DFT results

## (100)-oriented RuPdGe₂ surface (P2₁, #4), 4.8 Å thin film
PBEsol results
electron affinity χ: 4.64 eV

## BiSbSe₃ (R3m, #160), freestanding sheet, number of layers: 3
HSE06 results
remark: doubtful
electron affinity χ: 4.90 eV